Simulation summary

YTiAl₂O₆ (yttrium titanium aluminum oxide) (R3), substitutional Pb on the Al site (site 1 of 2), 25% Pb doping
functional: DFT (r2SCAN)
remark: doubtful: the cells may differ in a second way, such as a distortion that only some of them made, so their differences needn't come from the stated change
average distance from the dopant site to its 6 nearest neighbors: 2.611 Å

TaWN₂ (tantalum tungsten nitride) (Pmm2), substitutional F on the N site (next to 4 Ta and 2 W), 12.5% F doping
functional: DFT-PBEsol
remark: doubtful: the result may have an error that comes from the set-up or the analysis
average distance from the dopant site to its 6 nearest neighbors: 2.232 Å

K2O (P-3), Cl substituting for O (6-fold site), 1 in 9
functional: DFT-PBE
average distance from the dopant site to its 6 nearest neighbors: 3.346 Å
atomic volume change ΔΩ/Ω0: 14.35 %

Rb₂CaSnCl₆ (rubidium calcium tin chloride) (R3), substitutional Sr on the Rb site (site 1 of 2), 1-in-6 replacement
functional: DFT-PBE
average distance from the dopant site to its 6 nearest neighbors: 2.930 Å
atomic volume change ΔΩ/Ω0: 1.021 %